With ωB97M-V//ωB97X-D3(BJ), we obtain for gaseous Sn(tBu)⁻ (triplet, anion of: (tert-butyl)tin) (remark: the singlet is spin-contaminated, so the true gap is probably about twice this) an electronic energy difference (singlet minus triplet) of 0.17 eV. With PBE0-D3(BJ)//ωB97X-D3(BJ), we obtain for gaseous MoCl4(NEt2)⁻ (triplet, anion of: tetrachloro(diethylamido)molybdenum) (remark: the singlet is spin-contaminated, so the true gap is probably about twice this) an electronic energy difference (singlet minus triplet) of 0.38 eV. Calculations on gaseous AlMe(acac)⁻ (triplet, anion of: (acetylacetonato)(methyl)aluminium) with B2GP-PLYP-D3(BJ)//ωB97X-D3(BJ) (remark: the singlet is spin-contaminated, so the true gap is probably about twice this; a ground state's spin is unsure) yield an electronic energy difference (singlet minus triplet) of 0.02 eV. With r²SCAN-D4//ωB97X-D3(BJ), we obtain for gaseous MoMeF2⁺ (triplet, cation of: difluoro(methyl)molybdenum) (remark: the singlet is spin-contaminated, so the true gap is probably about twice this) an electronic energy difference (singlet minus triplet) of 0.30 eV. With PBE0-D3(BJ)//ωB97X-D3(BJ), we obtain for gaseous Sb(vinyl) (name: vinylantimony) (remark: the singlet is spin-contaminated, so the true gap is probably about twice this) an electronic energy difference (singlet minus triplet) of 0.28 eV. Calculations on gaseous Sb(OEt) (name: ethoxoantimony) with B2GP-PLYP-D3(BJ)//ωB97X-D3(BJ) (remark: the singlet is spin-contaminated, so the true gap is probably about twice this) yield an electronic energy difference (singlet minus triplet) of 0.28 eV. Calculations on gaseous WO(OH)⁺ (triplet, cation of: hydroxooxotungsten) with PBE0-D3(BJ)//ωB97X-D3(BJ) (remark: the singlet is spin-contaminated, so the true gap is probably about twice this) yield an electronic energy difference (singlet minus triplet) of 0.25 eV. With B2GP-PLYP-D3(BJ)//ωB97X-D3(BJ), we obtain for gaseous WCl5⁻ (triplet, anion of: tungsten pentachloride) (remark: the singlet is spin-contaminated, so the true gap is probably about twice this) an electronic energy difference (singlet minus triplet) of 0.34 eV. Calculations on gaseous WO(OH)⁻ (triplet, anion of: hydroxooxotungsten) with PBE0-D3(BJ)//ωB97X-D3(BJ) (remark: the singlet is spin-contaminated, so the true gap is probably about twice this; a ground state's spin is unsure) yield an electronic energy difference (singlet minus triplet) of 0.26 eV. Calculations on gaseous MoCl2(OH)⁺ (triplet, cation of: dichloro(hydroxo)molybdenum) with PBE0-D3(BJ)//ωB97X-D3(BJ) (remark: the singlet is spin-contaminated, so the true gap is probably about twice this) yield an electronic energy difference (singlet minus triplet) of 0.29 eV. Calculations on gaseous MoCl4(NMe2)⁻ (triplet, anion of: tetrachloro(dimethylamido)molybdenum) with r²SCAN-D4//ωB97X-D3(BJ) (remark: the singlet is spin-contaminated, so the true gap is probably about twice this) yield an electronic energy difference (singlet minus triplet) of 0.39 eV. With r²SCAN-D4//ωB97X-D3(BJ), we obtain for gaseous RhMeF⁺ (triplet, cation of: fluoro(methyl)rhodium) (remark: the singlet is spin-contaminated, so the true gap may differ much) an electronic energy difference (singlet minus triplet) of 0.24 eV. Calculations on gaseous NbFCl⁻ (triplet, anion of: chlorofluoroniobium) with ωB97M-V//ωB97X-D3(BJ) (remark: the singlet is spin-contaminated, so the true gap is probably about twice this; a ground state's spin is unsure) yield an electronic energy difference (singlet minus triplet) of 0.38 eV. With ωB97M-V//ωB97X-D3(BJ), we obtain for gaseous TiHF (name: fluorohydridotitanium) (remark: the singlet is spin-contaminated, so the true gap is probably about twice this) an electronic energy difference (singlet minus triplet) of 0.36 eV. With ωB97M-V//ωB97X-D3(BJ), we obtain for gaseous Ta(OMe)2⁻ (triplet, anion of: dimethoxotantalum) (remark: the singlet is spin-contaminated, so the true gap is probably about twice this; a ground state's spin is unsure) an electronic energy difference (singlet minus triplet) of 0.32 eV. With ωB97M-V//ωB97X-D3(BJ), we obtain for gaseous NiBr⁺ (triplet, cation of: nickel monobromide) (remark: the singlet is spin-contaminated, so the true gap is probably about twice this; a ground state's spin is unsure) an electronic energy difference (singlet minus triplet) of 0.43 eV. With B2GP-PLYP-D3(BJ)//ωB97X-D3(BJ), we obtain for gaseous IrOCl2⁻ (triplet, anion of: dichlorooxoiridium) (remark: the singlet is spin-contaminated, so the true gap is probably about twice this) an electronic energy difference (singlet minus triplet) of 0.22 eV. Calculations on gaseous Nb(SH)4⁻ (triplet, anion of: tetrakis(sulfanyl)niobium) with ωB97M-V//ωB97X-D3(BJ) (remark: the singlet is spin-contaminated, so the true gap may differ much; a ground state's spin is unsure) yield an electronic energy difference (singlet minus triplet) of 0.01 eV. With B2GP-PLYP-D3(BJ)//ωB97X-D3(BJ), we obtain for gaseous TaBr2⁺ (triplet, cation of: tantalum dibromide) (remark: the singlet is spin-contaminated, so the true gap is probably about twice this) an electronic energy difference (singlet minus triplet) of 0.18 eV. Calculations on gaseous NS⁻ (triplet, anion of: nitrogen monosulfide) with B2GP-PLYP-D3(BJ)//ωB97X-D3(BJ) (remark: the singlet is spin-contaminated, so the true gap is probably about twice this) yield an electronic energy difference (singlet minus triplet) of 0.33 eV. With r²SCAN-D4//ωB97X-D3(BJ), we obtain for gaseous NbBr2⁺ (triplet, cation of: niobium dibromide) (remark: the singlet is spin-contaminated, so the true gap is probably about twice this) an electronic energy difference (singlet minus triplet) of 0.30 eV. With ωB97M-V//ωB97X-D3(BJ), we obtain for gaseous ReOF (name: fluorooxorhenium) (remark: the singlet is spin-contaminated, so the true gap is probably about twice this) an electronic energy difference (singlet minus triplet) of 0.39 eV. With PBE0-D3(BJ)//ωB97X-D3(BJ), we obtain for gaseous MoCl3(NEt2) (name: trichloro(diethylamido)molybdenum) (remark: the singlet is spin-contaminated, so the true gap is probably about twice this) an electronic energy difference (singlet minus triplet) of 0.31 eV. Calculations on gaseous Sn(allyl)⁻ (triplet, rearranged, anion of: (allyl)tin) with B2GP-PLYP-D3(BJ)//ωB97X-D3(BJ) yield an electronic energy difference (singlet minus triplet) of 0.19 eV. With B2GP-PLYP-D3(BJ)//ωB97X-D3(BJ), we obtain for gaseous VO⁺ (triplet, cation of: vanadium monoxide) (remark: the singlet is spin-contaminated, so the true gap is probably about twice this) an electronic energy difference (singlet minus triplet) of 0.26 eV. Calculations on gaseous RhOBr2⁻ (triplet, anion of: dibromooxorhodium) with ωB97M-V//ωB97X-D3(BJ) (remark: the singlet is spin-contaminated, so the true gap is probably about twice this) yield an electronic energy difference (singlet minus triplet) of 0.25 eV. Calculations on gaseous Te(NH2)⁺ (triplet, cation of: amidotellurium) with ωB97M-V//ωB97X-D3(BJ) (remark: the singlet is spin-contaminated, so the true gap may differ much; a ground state's spin is unsure) yield an electronic energy difference (singlet minus triplet) of -0.02 eV. With PBE0-D3(BJ)//ωB97X-D3(BJ), we obtain for gaseous Fe(CO)4 (name: tetracarbonyliron) (remark: a ground state's spin is unsure) an electronic energy difference (singlet minus triplet) of 0.42 eV. With B2GP-PLYP-D3(BJ)//ωB97X-D3(BJ), we obtain for gaseous WOCl⁺ (triplet, cation of: chlorooxotungsten) (remark: the singlet is spin-contaminated, so the true gap is probably about twice this) an electronic energy difference (singlet minus triplet) of 0.28 eV. With r²SCAN-D4//ωB97X-D3(BJ), we obtain for gaseous MoF4(NH2)⁻ (triplet, anion of: amidotetrafluoromolybdenum) (remark: the singlet is spin-contaminated, so the true gap is probably about twice this) an electronic energy difference (singlet minus triplet) of 0.37 eV. With PBE0-D3(BJ)//ωB97X-D3(BJ), we obtain for gaseous Se(SH)⁺ (triplet, cation of: (sulfanyl)selenium) (remark: the singlet is spin-contaminated, so the true gap may differ much; a ground state's spin is unsure) an electronic energy difference (singlet minus triplet) of 0.03 eV. Calculations on gaseous Sb(NMe2) (name: (dimethylamido)antimony) with r²SCAN-D4//ωB97X-D3(BJ) (remark: the singlet is spin-contaminated, so the true gap may differ much; a ground state's spin is unsure) yield an electronic energy difference (singlet minus triplet) of 0.12 eV.